Calculated properties

## SiGeN2O (Cm), 1 + 1 superlattice
LDA results
mean electron effective mass: 0.47 m_e